Computed values

| compound | space group | case | method | remark | result |
|---|---|---|---|---|---|
| tungsten oxide (WO3) | P21/c, no. 14 | interstitial N atom (N_i) | DD-RSH-CAM | a lower state may be missing; a further charge may be stable; this method missed its lab check | highest stable charge 3 e; lowest stable charge 0.00 e |
| amorphous Si3N4 with 4.3 NH2 and 4.3 NH per nm² | - | surface N atom (bonded to 2 Si, and to O of the adsorbate; 1.7 Å below the adsorbate-free surface's top heavy atom) beside intact adsorbed RuO4, coverage 0.86 per nm² | PBEsol ΔSCF on r2SCAN+rVV10 geometries | its lab check passed, but had no case like this; one small patch, and a learned potential made the glass; the surface is metastable, as it has a lower form; a bond of the surface opens | core-level N 1s binding energy (from the vacuum level of the adsorbate-free surface, calibrated to one measured line) 402.88 eV; core-level N 1s binding-energy shift (relative to the substrate's own line) 1.71 eV |
| BrF3 on hydroxylated α-cristobalite SiO2(101) with 4.9 Q3 silanols per nm² | - | coverage 0.61 per nm², intact | r2SCAN+rVV10 | - | deformation energy of the surface 0.29 eV; deformation energy of the adsorbate 0.13 eV; interaction energy of the deformed adsorbate and surface -1.32 eV; nonlocal dispersion term of the adsorption energy -0.19 eV; zero-point energy change on adsorption 0.02 eV; highest harmonic wavenumber of the adsorbate 636 cm-1 |
| Si2N2O on Si(001) | - | O atom (bonded to 2 Si at 1.59 to 1.62 Å with an angle of 132°; 4.7 Å into the amorphous Si2N2O from the interface) in a stack | HSE06 | one small model of the interface | intrinsic-atomic-orbital (IAO) charge of O (ground state) -0.91 e |
| gas-phase dissociation RuCp2 → RuCp + Cp | - | - | r2SCAN-D4//ωB97X-D3(BJ) | not checked against measurements | bond dissociation energy at 0 K 5.86 eV |
| gaseous SiMe(NH2)2⁺ | - | singlet, cation of: diamido(methyl)silicon | ωB97X-D3(BJ) | - | Hirshfeld charge on the Si atom 0.70 e; Hirshfeld charge on the methyl ligand 0.11 e; Hirshfeld charge on each amido ligand 0.10 e |
| amorphous In-Zn oxide (In:Zn = 1:2) | - | O atom (bonded to 2 In and 2 Zn; 3.03 Å from the defect) at interstitial H (charge -1; as a hydroxyl; nearest metals Zn at 2.5 Å, Zn at 2.5 Å, In at 2.5 Å, Zn at 2.6 Å and Zn at 2.8 Å) | HSE06 on r2SCAN geometries | such values missed their lab check; a learned potential made the glass; metals trap two of the electrons, and in HSE06 such forms are almost never as stable as charge +1 | quadrupole coupling C_Q of ¹⁷O 2.66 MHz |
| amorphous form of InGaZnO4 | - | O atom (bonded to 1 In, 1 Ga and 1 Zn; 3.92 Å from the defect) at an O vacancy holding two H (charge 0; as two H on metals; the missing O was bonded to 1 Ga and 2 Zn; nearest metals Zn at 1.5 Å, Zn at 2.7 Å, Zn at 2.8 Å, Zn at 3.5 Å and Ga at 3.5 Å) | r²SCAN | not checked against measurements; a learned potential made the glass; the structure isn't a minimum in HSE06; includes a lasting rearrangement of the glass; with the core hole its sign may differ | initial-state O 1s binding-energy shift (relative to its element's mean in the defect-free film) -0.43 eV; initial-state O 1s binding-energy shift (relative to the same atom without the defect) 0.24 eV |
| freestanding hexagonal BN monolayer with one B atom replaced by O and one H atom adsorbed next to it | - | - | HSE06 | the same atoms are lower as another defect; the conduction band edge is a weakly bound state; such values missed their lab check | transition level below conduction band (+1/0) 5.98 eV; transition level below conduction band (0/-1) 1.58 eV |
| an O vacancy near the interface of amorphous HfO2 on amorphous InGaZnO4 | - | 2.4 Å into the amorphous InGaZnO4 from interface 1, total charge +2, reaction: H in the O vacancy + H on a nearby anion → the vacancy + H2 | r²SCAN | one path at one site in one model; not checked against measurements | forward barrier 0.91 eV; reverse barrier 0.64 eV; reaction energy (final less initial state) 0.27 eV |
| NH3(ads) layer on MoSi2(110) (tetragonal phase, Mo/Si-term.) | - | 1.25 nm² cell | rev-vdW-DF2 | not checked against measurements; a forced packing, past saturation; the program warned about an electronic state | mean adsorption energy per adsorbate (negative if bound) (6.4 per nm²) -0.73 eV; mean adsorption energy per adsorbate (negative if bound) (7.2 per nm²) -0.61 eV |
| a C dangling bond (backed by three Si) with added F near the interface of SiO2 on 4H-SiC(11-20) | - | 0.9 Å into the 4H-SiC from interface 1 | r²SCAN | one site in one model; the site was built around H, so may be tight; a lower structure may be missing; not checked against measurements | binding energy (positive if bound) relative to interstitial F 5.7 Å into the 4H-SiC (Fermi level at the VBM of 4H-SiC) 3.95 eV; binding energy (positive if bound) relative to interstitial F 5.7 Å into the 4H-SiC (Fermi level at mid-gap of 4H-SiC) 3.72 eV; binding energy (positive if bound) relative to interstitial F 5.7 Å into the 4H-SiC (Fermi level at the CBM of 4H-SiC) 1.31 eV |
| CH2CH(ads) → CH2C(ads) + H(ads) on Al-terminated θ-phase CuAl2(001) | - | - | RPBE//rev-vdW-DF2 | not checked against measurements | reaction energy (each species adsorbed separately) 0.86 eV |
| cross-layer Cl_SeV_Se complex in suspended monolayer 2H-WSe2 | - | - | r2SCAN+rVV10+SOC | such values missed their lab check | transition level above valence band (+1/0) 0.34 eV; transition level below conduction band (+1/0) 1.07 eV; transition level relative to the vacuum level (+1/0) -4.75 eV; transition level above valence band (0/-1) 1.29 eV; transition level below conduction band (0/-1) 0.12 eV; transition level relative to the vacuum level (0/-1) -3.79 eV |
| vacancy-compensated Sc-doped Pca2₁ Hf0.5Zr0.5O2, Sc on 6.25% of cation sites and vacancies on 1.56% of O sites | - | (111) film at 0% biaxial strain, one quasi-random Hf15Zr15Sc2O63 cell, uniform polarization reversal through the tetragonal structure | r²SCAN | not checked against measurements | switching barrier 48.6 meV per formula unit; energy of the reversed state relative to the start, with the dopants left in place 6.4 meV per formula unit; spontaneous polarization (half the charge switched along c) 48.4 μC/cm² |
| hydroxyl-covered (0001) face of alpha-Al2O3 bearing 15.3 bridged OH groups per square nanometre | - | Cl atom (in AlClHO; bonded to Al; accepting an H bond from O) of the adsorbed product of the step O-AlCl2* + H2O → O-AlCl(OH)* + HCl (earlier: AlCl3 monomer binds at O-H and loses Cl as HCl), coverage 0.73 per nm² | PBEsol ΔSCF on r2SCAN+rVV10 geometries | its lab check passed, but had no case like this; the product may have lower forms | core-level Cl 2p3/2 binding energy (from the vacuum level of the adsorbate-free surface, calibrated to one measured line) 202.51 eV |
| ZnO:Zr (P6_3mc, N_Zr = 8.8×10²⁰ cm⁻³, substitutional on 2.08% of the Zn sublattice) | - | periodic array of neutral dopants, at the undoped r2SCAN lattice, no spin-orbit coupling | HSE06 on r2SCAN geometries | not checked against measurements | number of free electrons per dopant 2; theoretical band gap of the undoped host 2.513 eV |
| dissociative ionization of gaseous ClOF into ClF + O⁺ + 2 e⁻ by electron impact | - | - | ωB97M-V//ωB97X-D3(BJ) | not checked against measurements | thermochemical threshold energy at 0 K 15.46 eV |
| wurtzite AlN alloyed with Be and Sn at 25% and 25% of the cation sites, respectively | - | stress-free, one quasi-random Al24Be12Sn12N48 cell | r²SCAN | the same calculation in r2SCAN+rVV10 missed its lab check | optical permittivity perpendicular to c 5.10; optical permittivity along c 5.30 |
| an isolated pair of neutral Zr and La atoms | - | lowest electronic state found, the interaction energy over the bare nuclei's repulsion | scalar-relativistic r2SCAN | not checked against measurements; r2SCAN's free Zr atom has a configuration that isn't the lowest in CCSD(T); r2SCAN's free La atom has a configuration that isn't the lowest in CCSD(T) | screening function (1.8 Å apart) 0.000339; screening function (2 Å apart) 1.51e-05; screening function (2.2 Å apart) -0.000123; screening function (2.4 Å apart) -0.000182 |
| gas-phase reaction Mo(OiPr)6 → Mo(OiPr)5 + OiPr | - | - | PBE0-D3(BJ) | - | Mo-O distance to the leaving ligand in the reactant 1.913 Å; total Wiberg-Mayer bond order to the leaving ligand 0.80; relaxed force constant of the bond that breaks 261 N/m; Bader charge on the leaving ligand in the reactant -0.52 e; electronic dissociation energy to unrelaxed fragments 342 kJ/mol |
| amorphous ternary oxide containing indium and gallium in a mole ratio of 1 to 1 | - | Ga atom (bonded to 4 O; 3.45 Å from the defect) at interstitial H (charge +1; as a hydroxyl; nearest metals In at 2.6 Å, In at 2.7 Å, Ga at 2.8 Å, In at 2.8 Å and Ga at 2.9 Å) | LAK on r2SCAN geometries | such values missed their lab check; a learned potential made the glass | quadrupole coupling C_Q of ⁷¹Ga -6.8 MHz |
| atomic Cl adsorbed on bare RuAl(110) | - | coverage 1.00 per nm² | vdW-DF2 | - | shortest bond from adsorbate Cl to surface Al 2.41 Å |
| free pair of neutral cesium and thallium atoms | - | lowest electronic state found, spin-unrestricted | scalar-relativistic r2SCAN | - | expectation value of S² (2.6 Å apart) 2.01; expectation value of S² (2.8 Å apart) 2.01; expectation value of S² (3 Å apart) 2.01 |
| the gas-phase dissociation CF2=CFCH=CH2 → C2F3 + C2H3 | - | parent molecule: 1,1,2-trifluoro-1,3-butadiene | r2SCAN-D4//ωB97X-D3(BJ) | not checked against measurements | bond dissociation energy at 0 K 5.06 eV |
| a-In–Ga–Zn–O with cation ratio In:Ga:Zn = 1:1:2 | - | Zn atom (bonded to 4 O at 1.91 to 2.31 Å), defect-free, quenched sample 5 | r2SCAN with semicore states | such values missed their lab check; a learned potential made the glass | quadrupole coupling C_Q of ⁶⁷Zn 37.3 MHz |
| the reaction SiCl3N(CH3)2* → N(CH3)2* + SiCl3* on Si-terminated IrSi(011) (axes b < a < c) | - | - | harmonic transition-state theory on r2SCAN+rVV10//rev-vdW-DF2 | the same calculation in rev-vdW-DF2 missed its lab check on barriers; only an estimate, as no saddle converged; further bonds break past the saddle | log10 of the forward rate constant in s⁻¹ (200 °C) 8.1; log10 of the forward rate constant in s⁻¹ (300 °C) 8.9; log10 of the forward rate constant in s⁻¹ (400 °C) 9.4; log10 of the backward rate constant in s⁻¹ (300 °C, per site at unit coverages) -2.6; log10 of the reaction probability per collision from the gas (300 °C) 0.0 |
| Ga-doped anatase TiO2 with 2 Ga substituting for Ti and 1 oxygen vacancy per 16 formula units | - | lowest arrangement found, stress-free, space group P2/m, the ideal anatase cell's axes a ≤ b, single domain at 0 K and fixed strain | r2SCAN+rVV10 with PBEsol's Born charges and ε∞ | this method missed its lab check; its symmetry isn't settled | mean static permittivity 37.4; static permittivity along a 38.5; static permittivity along b 50.8; static permittivity along c 22.9 |
| tungsten silicide (WSi2) | I4/mmm, no. 139 | C11b structure, in biaxial tension in (001), equal strains in the plane, free along its normal | RPBE | past the first instability in r2SCAN | mean in-plane true stress (at 14% biaxial strain) 34.7 GPa; mean in-plane true stress (at 16% biaxial strain) 34.9 GPa; mean in-plane true stress (at 18% biaxial strain) 34.1 GPa |
| CsCl-type NiAl bicrystal with P-for-Al substitution at its Σ5 (310)[001] symmetric tilt boundary | - | 1.29 solute atoms per nm² | r2SCAN + Landauer transport | this method missed its lab check on pure metals' clean boundaries; may not be converged | specific resistance added to the clean boundary's 0.136 fΩ m²; specific resistance 0.711 fΩ m²; mean electron reflection probability 41.6 %; Landauer conductance per area 0.5849 ×10¹⁵ S/m² |
| monoclinic HfO2 | P21/c | Zr migration by the interstitial mechanism, path: the lowest for long-range travel along one line, charge +2 | HSE06 | not checked against measurements | migration barrier 2.38 eV |
| gaseous WF3Cl⁺ | - | doublet, cation of: chlorotrifluorotungsten | ωB97X-D3(BJ) | - | zero-point energy 0.229 eV; lowest harmonic wavenumber 118 cm-1; highest harmonic wavenumber 804 cm-1 |